| formula | space group | case | functional | WF [eV] |
|---|---|---|---|---|
| C54 TiGe2 | Fddd | (131) surface | DFT (r2SCAN) | 4.32 |
| (111)-oriented FeCo2B surface | Pnma | - | DFT (r2SCAN) | 4.48 |
| (011)-oriented Y6Ir5 surface | Immm | - | DFT (r2SCAN) | 2.75 |
| (210)-oriented MoCoAs surface | Pnma | - | DFT (r2SCAN) | 4.49 |
| (310)-oriented Ti2NbSi surface | P42/n | - | DFT (PBEsol) | 3.82 |
| (10-10)-oriented Zr2IrAl3 surface | P63/mmc | - | DFT (r2SCAN) | 3.67 |
| (112)-oriented Zr2Rh5Ga surface | P4/mmm | - | DFT (r2SCAN) | 4.52 |
| hexagonal MnPtGa | P63/mmc | (0001) surface | DFT (r2SCAN) | 3.76 |
| (110)-oriented Ti2NbPd surface | P4/mmm | - | DFT (r2SCAN) | 4.20 |
| (111)-oriented Ti6PtIn surface | Pm-3 | - | DFT (r2SCAN) | 3.58 |
| (010)-oriented Mn2Pd3Sn surface | C2/m | - | DFT (r2SCAN) | 4.42 |
| (001)-oriented ZrIrZn surface | Cmcm | - | DFT (r2SCAN) | 4.13 |
| (101)-oriented MnCo5Ga2 surface | I4/mmm | - | DFT (r2SCAN) | 4.31 |
| (010)-oriented CuRuO4 surface | Pnc2 | - | DFT (r2SCAN) | 6.27 |
| (103)-oriented SrPd2As2 surface | I4/mmm | - | DFT (r2SCAN) | 3.76 |
| (20-1)-oriented Sm3Co2Ge4 surface | C2/m | - | DFT (r2SCAN) | 3.01 |